Calculations on hexagonal TaWIr$_{6}$ (P$\bar{6}$m2) with TPSS yield a density of states N(E) averaged over approximately E$_{F}$ ± 0.2 eV of 0.466 states/eV per atom.

With vdW-DF-cx, we obtain for Ta2ZnBr6 (C2/m) (on the lattice of Ta2CdBr6) a density of states N(E) averaged over approximately E$_{F}$ ± 0.2 eV of 0.305 states/eV per atom.

Calculations on CoWAs2 (P63/mmc) (on the lattice of CoWP2) with SOGGA11 yield a density of states N(E) averaged over approximately E$_{F}$ ± 0.2 eV of 0.475 states/eV per atom.

Calculations on tetragonal HfTiRuCo (P4mm) with DFT-LDA yield a density of states N(E) averaged over approximately E$_{F}$ ± 0.2 eV of 0.791 states/eV per atom and a ⟨v$_{F}$⟩ of 2.920 10⁵ m/s.

Calculations on HfSnPtTe6 (P3m1) with DFT-LDA yield a density of states N(E) averaged over approximately E$_{F}$ ± 0.2 eV of 0.367 states/eV per atom.

Calculations on trigonal Sn$_{2}$NbSe$_{3}$Te$_{3}$ (P3m1) with DFT-LDA yield a density of states N(E) averaged over approximately E$_{F}$ ± 0.2 eV of 0.529 states/eV per atom.

With hybrid DFT (HSE06), we obtain for hexagonal ZrScB$_{4}$ (P6/mmm) a density of states N(E) averaged over approximately E$_{F}$ ± 0.2 eV of 0.197 states/eV per atom.

With MS2, we obtain for cubic BaPbGe$_{2}$O$_{6}$ (Fm$\bar{3}$m) (lattice parameters set to SrPbGe$_{2}$O$_{6}$ values) a density of states N(E) averaged over approximately E$_{F}$ ± 0.2 eV of 0.070 states/eV per atom.

Calculations on tetragonal BaLaFeTaO$_{6}$ (I$\bar{4}$) with vdW-DF2 yield a density of states N(E) averaged over approximately E$_{F}$ ± 0.2 eV of 0.444 states/eV per atom, a degree of spin polarisation around E$_{F}$ of -100 % and a maximum local spin moment of 3.537 μB.

Calculations on tetragonal VRh (P4/mmm) (under 12 GPa pressure) with AM05 yield a density of states N(E) averaged over approximately E$_{F}$ ± 0.2 eV of 1.017 states/eV per atom and a ⟨v$_{F}$⟩ of 4.683 10⁵ m/s.

With HISS, we obtain for NbV3Mo2Si2 (Pmm2) (+1% uniaxial strain along [010]) a density of states N(E) averaged over approximately E$_{F}$ ± 0.2 eV of 0.297 states/eV per atom, an E$_{strain}$ of 1.818 meV per atom and a uniaxial stress (tension positive) of 4.149 GPa.

Calculations on VCu5 (Cmmm) (on the lattice of VIr5) with DFT (r2SCAN) yield a density of states N(E) averaged over approximately E$_{F}$ ± 0.2 eV of 0.509 states/eV per atom, a degree of spin polarisation around E$_{F}$ of 8.59 % and a maximum local spin moment of 2.310 μB.

Calculations on orthorhombic Sr$_{2}$InBi$_{5}$ (Cmmm) with hybrid DFT (HSE06) yield a density of states N(E) averaged over approximately E$_{F}$ ± 0.2 eV of 0.420 states/eV per atom.

With DFT (r2SCAN), we obtain for InAl3As2Bi2 (P3m1) (on the lattice of InAl3As2Sb2) a density of states N(E) averaged over approximately E$_{F}$ ± 0.2 eV of 0.096 states/eV per atom.

Calculations on Ta3Ru2 (R-3m) with DFT-LDA yield a density of states N(E) averaged over approximately E$_{F}$ ± 0.2 eV of 1.005 states/eV per atom.

Calculations on rhombohedral Co$_{2}$NiPt$_{2}$ (R3m) with HSE12 yield a density of states N(E) averaged over approximately E$_{F}$ ± 0.2 eV of 0.347 states/eV per atom, a degree of spin polarisation around E$_{F}$ of -32.69 % and a maximum local spin moment of 2.393 μB.

Calculations on tetragonal CoPtPdNi$_{5}$ (P4/mmm) with rSCAN yield a density of states N(E) averaged over approximately E$_{F}$ ± 0.2 eV of 1.012 states/eV per atom, a degree of spin polarisation around E$_{F}$ of -69.90 % and a maximum local spin moment of 2.191 μB.

With DFT (PBEsol), we obtain for TaTi3P4 (C2) a density of states N(E) averaged over approximately E$_{F}$ ± 0.2 eV of 0.932 states/eV per atom.

With TPSS, we obtain for hexagonal Hf$_{3}$Zr$_{3}$CoBi$_{2}$ (P$\bar{6}$2m) a density of states N(E) averaged over approximately E$_{F}$ ± 0.2 eV of 0.756 states/eV per atom.

Calculations on HfRh2Al5 (Cm) with DFT (PBEsol) yield a density of states N(E) averaged over approximately E$_{F}$ ± 0.2 eV of 0.495 states/eV per atom.

With mBEEF, we obtain for cubic TaAu$_{3}$ (Pm$\bar{3}$m) a density of states N(E) averaged over approximately E$_{F}$ ± 0.2 eV of 1.626 states/eV per atom and a ⟨v$_{F}$⟩ of 2.132 10⁵ m/s.

Calculations on 1T-SiTe2 (P-3m1) (+2.4% uniaxial strain along [1-100], other dimensions held) with DFT-LDA yield a density of states N(E) averaged over approximately E$_{F}$ ± 0.2 eV of 0.483 states/eV per atom, a ⟨v$_{F}$⟩ of 5.163 10⁵ m/s, an E$_{strain}$ of 4.298 meV per atom and a uniaxial stress (tension positive) of 1.858 GPa.

With SCAN, we obtain for antifluorite dipotassium hexabromoosmate a density of states N(E) averaged over approximately E$_{F}$ ± 0.2 eV of 0.581 states/eV per atom, a degree of spin polarisation around E$_{F}$ of -100 % and a maximum local spin moment of 1.427 μB.

Calculations on Ti2SnN (P63/mmc) (-1% biaxial strain in the (0001) plane) with N12 yield a density of states N(E) averaged over approximately E$_{F}$ ± 0.2 eV of 0.779 states/eV per atom, an E$_{strain}$ of 2.757 meV per atom and an average in-plane stress (tensile positive) of -2.087 GPa.